## gallium monophosphide, H at an interstitial site neighboring a missing Ga atom (H_i–v_Ga), charge 0, spin 1, about C3v symmetry, nucleus: P with 1 H at 1.41 Å and 3 Ga at 2.36 Å, 3.94 Å from the atom with the most spin
HSE06 results
remark: the isotropic part lacks core polarization
A_iso(³¹P): -12.5 MHz
³¹P anisotropic hyperfine coupling constant b (A∥ = a + 2b): -1.01 MHz

## indium monophosphide, H at an interstitial site (H_i), charge 0, spin 1/2, about C3v symmetry, nucleus: P with 4 In at 2.55 to 2.58 Å, 2.58 Å from the atom with the most spin, mean of 3 alike
r²SCAN on HSE06 geometries results
remark: this charge is never the stable one; the isotropic part lacks core polarization
A_iso(³¹P): 167 MHz
³¹P anisotropic hyperfine coupling constant b (A∥ = a + 2b): 18.5 MHz